First-principles data

binary-encounter-Bethe (BEB) theory on Hartree-Fock orbitals with an ωB97M-V threshold predicts that gaseous Sb(CF3)3 (name: tris(trifluoromethyl)antimony) (remark: not checked against measurements) has an electron collisional ionisation rate coefficient in a Maxwellian plasma with kT_e = 2 eV of 9.6e-17 m³/s, an electron collisional ionisation rate coefficient in a Maxwellian plasma with kT_e = 3 eV of 9.5e-16 m³/s, an electron collisional ionisation rate coefficient in a Maxwellian plasma with kT_e = 5 eV of 8.2e-15 m³/s and an electron collisional ionisation rate coefficient in a Maxwellian plasma with kT_e = 10 eV of 6e-14 m³/s.

binary-encounter-Bethe (BEB) theory on Hartree-Fock orbitals with an ωB97M-V threshold gives gaseous SiCl2(NH2)2 (name: diaminodichlorosilane) (remark: not checked against measurements) an electron collisional ionisation rate coefficient in a Maxwellian plasma with kT_e = 2 eV of 2.2e-16 m³/s, an electron collisional ionisation rate coefficient in a Maxwellian plasma with kT_e = 3 eV of 2.1e-15 m³/s, an electron collisional ionisation rate coefficient in a Maxwellian plasma with kT_e = 5 eV of 1.6e-14 m³/s and an electron collisional ionisation rate coefficient in a Maxwellian plasma with kT_e = 10 eV of 8.8e-14 m³/s.

binary-encounter-Bethe (BEB) theory on Hartree-Fock orbitals with an ωB97M-V threshold predicts that gaseous Ni(CO)(CNMe) (name: carbonyl(methyl isocyanide)nickel) (remark: not checked against measurements; its ionization threshold is unsure; Hartree-Fock's electronic state may differ from DFT's) has an electron collisional ionisation rate coefficient in a Maxwellian plasma with kT_e = 2 eV of 6e-16 m³/s, an electron collisional ionisation rate coefficient in a Maxwellian plasma with kT_e = 3 eV of 3.1e-15 m³/s, an electron collisional ionisation rate coefficient in a Maxwellian plasma with kT_e = 5 eV of 1.5e-14 m³/s and an electron collisional ionisation rate coefficient in a Maxwellian plasma with kT_e = 10 eV of 7.5e-14 m³/s.

binary-encounter-Bethe (BEB) theory on Hartree-Fock orbitals with an ωB97M-V threshold gives gaseous SnCl(NMe2) (name: chloro(dimethylamido)tin) (remark: not checked against measurements) an electron collisional ionisation rate coefficient in a Maxwellian plasma with kT_e = 2 eV of 8.6e-16 m³/s, an electron collisional ionisation rate coefficient in a Maxwellian plasma with kT_e = 3 eV of 5.3e-15 m³/s, an electron collisional ionisation rate coefficient in a Maxwellian plasma with kT_e = 5 eV of 2.8e-14 m³/s and an electron collisional ionisation rate coefficient in a Maxwellian plasma with kT_e = 10 eV of 1.2e-13 m³/s.